Calculated properties

Crystal; Case; Functional; Remark; Result
step SiH2I2* → SiHI2* + H* on Cl-precovered CsCl-type RuSi(110) (Ru/Si termination, 7.2 Cl nm⁻²); supercell area of 0.97 nm²; harmonic transition-state theory on rev-vdW-DF2; "this method missed its lab check on clean surfaces' barriers; the layer rearranges into a higher form than its reference, and a lower one may exist; the surface itself rearranges"; log10 of the reverse rate coefficient in s⁻¹ per surface site at 300 °C, for unit coverages of the reacting species 6.2
*CH3CH2OH → *CH3CHOH + *H over Pt(111); -; harmonic transition-state theory on RPBE//rev-vdW-DF2; -; "log10 of the reverse rate coefficient in s⁻¹ per surface site at 300 °C, for unit coverages of the reacting species 6.6; log10 of the reactive sticking coefficient at 300 °C -9.0"
reaction SiH3CH3* → CH3* + SiH3* on Si-terminated C54-TiSi2(111) precovered with 5.9 I per nm²; supercell area of 1.36 nm²; harmonic transition-state theory on RPBE//rev-vdW-DF2; "the surface itself rearranges; the layer has a lower arrangement that the search missed; DFT didn't follow the whole path"; log10 of the reverse rate coefficient in s⁻¹ per surface site at 300 °C, for unit coverages of the reacting species -1.3
Cl transfer from Al(CH3CH(CH2)CH3)3Cl* to the Al/Ir-terminated IrAl(110) surface to give Al(CH3CH(CH2)CH3)3* and Cl*; -; harmonic transition-state theory on optB88-vdW//rev-vdW-DF2; "the same calculation in rev-vdW-DF2 missed its lab check on barriers; the saddle has no imaginary mode on a rigid slab; the barrier may be too low, as DFT didn't follow the whole path"; log10 of the reverse rate coefficient in s⁻¹ per surface site at 300 °C, for unit coverages of the reacting species 7.0